Task: estimate the r²SCAN on r²SCAN+rVV10 geometries result for a surface W atom (bonded to 10 W, and to 2 C of the adsorbate; level with the adsorbate-free surface's top heavy atom) beside the adsorbed product of the step W(CO)5* → W(CO)4* + CO* (earlier: W(CO)6 dissociates at its bond to CO) on adsorbate-free W (110) facet (adsorbed at a surface density of 0.88 × 10¹⁴ per cm²) (remark: the product may have lower forms).
Answer: ground-state q_Bader(W) 0.38 e and Q_Bader of W (final state, incl. core-hole charge) -0.21 e